Within SevenNet-0+D3(BJ) (machine-learned potential), half-Heusler NiTiSi is found to have a shear modulus (Hill average) of 43.00 GPa, a Young's modulus (Hill average) of 118.5 GPa, an elastic constant C11 of 228.2 GPa, an elastic constant C12 of 129.2 GPa, an elastic constant C44 of 39.15 GPa and a Poisson's ratio (Hill average) of 0.378.
Within PBE, tau-Al2Ni21B6 is found to have a formation energy of -0.35 eV per atom.
A sheet of In2Te2S was studied in PBEsol, where its density of states within about 0.2 eV of the Fermi level equals 0.374 states/eV per atom.
cristobalite-type BPO4 [I-4] was studied in r²SCAN, where its lattice constant a equals 4.355 Å, its lattice constant c equals 6.662 Å, its density equals 2.781 g/cm³ and its mean distance to the nearest neighbour equals 1.474 Å. In the lab, it shows a = 4.332, c = 6.64 Å (high-cristobalite type, X-ray diffraction) and a density of 2.807 g/cm³ (tetragonal, X-ray density, hydrothermally grown).